## PSF3 (P-3m1)
BSE on r²SCAN results
X-ray linear dichroism (XLD) at the phosphorus K edge: 1.544 Mb
BSE core-exciton binding energy of the first P K-edge peak: 4.9 eV